When 4H-type BaZrO3 (stress-free) is calculated with DFT (LDA) (remark: not checked against measurements; the 4H hexagonal cell's phonons weren't tested), the ΔE vs. perovskite is 691.8 meV per formula unit.
We ran DFT-PBEsol on 4H-type GdScO3 (stress-free) (remark: not checked against measurements; the 4H hexagonal cell's phonons weren't tested) and found that its ΔE vs. perovskite is 510.8 meV per formula unit.